Calculated properties

Calculations on BaSrAu3 [Cmcm] with DFT (r2SCAN) yield a mean Bader atomic volume of barium of 26.8 Å^3, a mean Bader atomic volume of strontium of 20.6 Å^3 and a mean Bader atomic volume of gold of 32.5 Å^3.